First-principles data

BaZnGe3 (Pnma), temperature: melting, phases: both by ab initio molecular dynamics (r2SCAN, at a learned potential's melting point) => volume of the crystal at the calculated melting point, by ab initio dynamics 24.56 Å³ per atom
ZrZn11 (Pm-3m), temperature: melting, phases: both by ab initio molecular dynamics (r2SCAN, at a learned potential's melting point) => volume of the crystal at the calculated melting point, by ab initio dynamics 15.66 Å³ per atom